RPBE on rescaled r2SCAN geometries predicts that Ar_i in intermetallic ScAl in Pm-3m (Ar partial pressure 1 bar, compound phases not considered) (remark: not checked against measurements) has a log10 of the solubility in Ar atoms per host atom (100 °C) of -109.6, a log10 of the solubility in Ar atoms per host atom (400 °C) of -63.7 and a log10 of the solubility in Ar atoms per host atom (800 °C) of -42.4.
RPBE on rescaled r2SCAN geometries predicts that the Ar–vacancy complex in Ru in P6_3/mmc (p(Ar) = 1 bar, vacancies in thermal equilibrium, compound formation neglected) (remark: not checked against measurements) has a log10 of the solubility in Ar atoms per host atom (100 °C) of -127.0, a log10 of the solubility in Ar atoms per host atom (400 °C) of -73.1 and a log10 of the solubility in Ar atoms per host atom (800 °C) of -48.1.
r2SCAN+rVV10 on rescaled r2SCAN geometries gives the Ar–vacancy complex in Ta in Im-3m (p(Ar) = 1 bar, vacancies in thermal equilibrium, compound formation neglected) (remark: not checked against measurements) a log10 of the solubility in Ar atoms per host atom (100 °C) of -102.6, a log10 of the solubility in Ar atoms per host atom (400 °C) of -59.3 and a log10 of the solubility in Ar atoms per host atom (800 °C) of -39.2.